first transition state in the aqueous cleavage of the Sc-N bond of ScCl2(H2O)-NHSc(OH)2(H2O) (a cluster model of ScN) by H2O2 (keeping its O-O bond), 3 further explicit waters, etchant at 1 mol/L, a path on which the metal first binds the new group; at this point: Sc-O forms; ωB97M-V/SMD//B3LYP-D4; bond order (Wiberg) of the Sc–N linkage to the departing fragment 0.42; partial charge on the central Sc from IAO population analysis 1.17 e; IAO partial charge of the leaving nitrogen atom -0.99 e; bond order (Wiberg) of the nascent Sc–O bond 0.08